With r²SCAN, we obtain for ScZrTaO6 (space group P42nm) (+2.25% shear strain between [001] and [110]) a hole effective mass mh* harmonically averaged over directions of 2.035 m0, a strain energy of 1.894 meV/atom and a shearing stress (τ) of 2.217 GPa.
With HSE, we obtain for Ta2Sb2SO (space group P-1) a theoretical band-gap energy of 0.00 eV.
Calculations on PbCoF4 (space group C2/m) with GGA-PBEsol yield a net magnetic moment μ of 0.50 μ_B/atom.
With GGA-PBEsol, we obtain for Mg3HgAu2 (space group P4/mmm, tetragonal) an average volume per atom of 18.2 Å³ per atom.
Calculations on hcp elemental iron (strained +1.2% in shear between [11-20] and [1-100]) with mBEEF yield a density of electronic states g(E) within roughly 0.2 eV on either side of the Fermi level of 1.136 states/eV per atom, an average band velocity magnitude at EF of 3.749 10⁵ m/s, a strain energy of 0.485 meV/atom and a shearing stress (τ) of 2.409 GPa.
With HSE, we obtain for NaAgZnSnS4 (space group I-4, tetragonal) ((100) in-plane biaxial strain of +1%) a lattice constant c of 12.86 Å, a density ρ of 3.817 g/cc, a mean distance to the closest neighbouring atom of 2.449 Å, a smallest first-neighbour distance of zinc of 2.375 Å, a longest Zn bond length in the first coordination shell of 2.376 Å and an out-of-plane strain normal to (100) of -1.473 %.
Calculations on Mn2AlGaGe2 (space group Imma) (spins ferromagnetic) with HSE yield a density of electronic states g(E) within roughly 0.4 eV on either side of the Fermi level of 0.313 states/eV per atom, a spin polarization near the Fermi level of -29.60 % and a largest atomic spin magnetic moment of 3.322 μ_B.
With PET-OMAD-S (machine-learned potential), we obtain for ZrMo2SiC4 (space group P3m1) a bulk modulus B of 194 GPa.
With TM, we obtain for Cd5SSeTe3 (space group R3m, rhombohedral) (ordered R3m structure with 7% unlike-atom pairs) a theoretical band-gap energy of 0.31 eV.
Calculations on Sr2CoGe (space group R3m) (on the lattice of Sr2IrGe) with r²SCAN yield a mean distance to the closest neighbouring atom of 2.837 Å and a Co-site bond length averaged over the 3 nearest neighbours of 2.478 Å.
Calculations on MnCoP2 (space group P4/mmm) (at 6 GPa) with r²SCAN yield a bulk modulus B of 247 GPa.
With GFN1-xTB (tight binding), we obtain for lead(II) telluride (PbTe) (space group P63/mmc, hexagonal) (uniaxial strain ∥ [0001]: +2%, transverse dimensions constant) a strain energy of 5.332 meV/atom and a uniaxial stress (+ tensile, − compressive) of 2.863 GPa.